{"formula": "Y2PtAl3", "sg": "R-3m", "xc": "MS2", "formation energy [eV per atom]": -0.83}
{"formula": "NbPtZn", "sg": "P-6m2", "xc": "revTPSS", "theoretical band gap [eV]": 0.00}